Calculated properties

α-cristobalite SiO₂(101) slab bearing 4.9 single silanols (≡Si-OH) per square nanometer of surface, band of the bend of OH bonded to Hf and Si (the lower in wavenumber of 2 such; one mode per cell) at the reacting site before the step Hf-O-H* + ZrCl4 → Hf-O-ZrCl3* + HCl (earlier: HfCl4 binds at O-H and loses Cl as HCl, then H2O replaces the grafted group's Cl with OH, releasing HCl (three times)), 1.6 nm² cell
functional: r²SCAN+rVV10
remark: less sure, as it couples to atoms that were held
share of the named motion in the band: 60 %

amorphous In-Ga-Zn oxide (In:Ga:Zn = 1:4:1), In atom (bonded to 4 O; to 5 O without the defect; 2.72 Å from the defect) at an O vacancy (charge +2; the missing O was bonded to 1 In and 2 Ga; nearest metals Ga at 2.6 Å, In at 2.7 Å, Ga at 3.1 Å, Ga at 3.3 Å and Zn at 3.4 Å)
functional: LAK on r²SCAN geometries
remark: such values missed their lab check, which had only other elements; a learned potential made the glass; includes a lasting rearrangement of the glass
quadrupole coupling C_Q of ¹¹⁵In: 240 MHz

β-Ga₂O₃ (C2/m), P interstitial, in the lowest form on its migration path
functional: HSE06
remark: not checked against measurements
lowest principal value of the elastic dipole (positive if it expands the crystal) (charge +3, Fermi level at the valence band top): 20.8 eV
middle principal value of the elastic dipole (positive if it expands the crystal) (charge +3, Fermi level at the valence band top): 23.3 eV
highest principal value of the elastic dipole (positive if it expands the crystal) (charge +3, Fermi level at the valence band top): 38.2 eV

Cd-doped orthorhombic Pbcn HfO₂ with 3.12% of cation sites doped and charge-compensating O vacancies on 1.56% of O sites, stress-free, one quasi-random Hf31CdO63 cell
functional: r2SCAN
remark: not checked against measurements
shortest edge of the pseudocubic cell: 4.911 Å
middle edge of the pseudocubic cell: 5.233 Å
longest edge of the pseudocubic cell: 5.738 Å